Computed values

PBE predicts that Mg5Cd3S8 (space group Cmm2) (remark: doubtful: it includes the strain energy of another functional's geometry) has an energy relative to the ordered P-4 structure of 1.451 meV/atom.